r2SCAN with HSE06 band edges predicts that the WSi₂/Si(111) interface, with interfacial As (remark: this method failed its lab check) has an electron barrier of 0.46 eV and a hole barrier of 0.66 eV. r2SCAN+rVV10 predicts that SnS monolayer on a NiTe₂ electrode has a unrelaxed work of separation of 0.407 J/m², a spacing of 3.165 Å, a work function of the contact of 4.663 eV and a change of vacuum level on adding the sheet of -0.344 eV. r2SCAN with hybrid band edges gives amorphous GaNdO3 on 4H-SiC (remark: a learned potential made the glass; 4f levels left out) a hole barrier of 1.971 eV. DFT (r2SCAN) predicts that AlV on amorphous ZrO2 (remark: a learned potential made the glass; this method failed a lab check: effective work function on HfO₂) has an effective work function of 3.827 eV. DFT (r2SCAN) predicts that Ga in place of Si at the interface of NiSi(212) on Si(001) (1.69×10¹⁴ per cm²) (remark: the contact is strongly strained; an idealized interface; this method failed its lab check) has a segregation energy (from the interior of Si) of -0.90 eV, a segregation energy (from the interior of NiSi) of -0.25 eV and a partition energy (inside NiSi less inside Si) of -0.65 eV. r2SCAN with HSE06 band edges predicts that the MgIr₂/AlN(0001) interface (remark: this method failed its lab check) has an electron barrier of 2.76 eV and a hole barrier of 2.84 eV. dielectric-dependent PBE0 gives a film of a-P₀.₆Sc₀.₄O₂.₁ on GaN (remark: a learned potential made the glass) a calculated insulator gap of 8.631 eV. r2SCAN+rVV10 gives a Fm3̄m Pt(100)/P2₁/c ZnAs₂(100) junction a shortest distance across of 2.42 Å and an interface dipole of 1.47 eV.